Computed values

Q: What does OFR2 give for WTaNbRu3 (space group P4mm)?
A: The calculated band-gap energy is 0.00 eV.

Task: estimate the B1WC result for ordered AuSn0.75Ge0.25As (space group P1) (remark: doubtful: it includes the strain energy of another functional's geometry).
Answer: AuSnAs–AuGeAs mixing energy (C2 endmembers as reference) 7.362 meV atom⁻¹